Computed values

At the RPBE//rev-vdW-DF2 level, HCOOH* dissociation to CHOH* and O* on the Ir(211) surface at a Cp precoverage of 1.6 nm⁻² (slab cell with a surface area of 1.82 nm²) (remark: the clean surface's cell may differ in width) shows an energy of the transition state less that on the clean surface, both relative to the gas of -0.06 eV. According to rev-vdW-DF2, the elementary step HCHO* → CH$_{2}$* + O* on F-covered Mo(110) with 10.7 preadsorbed F atoms per nm² (slab cell with a surface area of 1.12 nm²) (remark: this method missed its lab check on clean surfaces' barriers; the layer has a lower arrangement that the search missed; the layer rearranges into a higher form than its reference, and a lower one may exist) has an energy of the transition state less that on the clean surface, both relative to the gas of 0.38 eV. According to rev-vdW-DF2, the reaction NH3* → NH2* + H* on Ru(10-15) precovered with 0.6 cymene per nm² (1.69 nm² cell, cymene: p-cymene) (remark: this method missed its lab check on clean surfaces' barriers; the barrier may be too high, as the path starts above the reactants' lowest state; the search may have missed a lower arrangement of the layer; the clean surface's cell may differ in width) has an energy of the transition state less that on the clean surface, both relative to the gas of 0.15 eV. According to r2SCAN+rVV10//rev-vdW-DF2, SiCl$_{4}$* → SiCl$_{3}$* + Cl* on Co/Si-terminated CoSi(100) with 6.8 Cl/nm² preadsorbed (slab cell with a surface area of 1.17 nm²) (remark: the same calculation in rev-vdW-DF2 missed its lab check on clean surfaces' barriers; the surface itself rearranges; the layer rearranges into a higher form than its reference, and a lower one may exist; DFT didn't follow the whole path; the slab's lower magnetic state isn't used; it binds differently on the clean surface) has an energy of the transition state less that on the clean surface, both relative to the gas of 1.56 eV.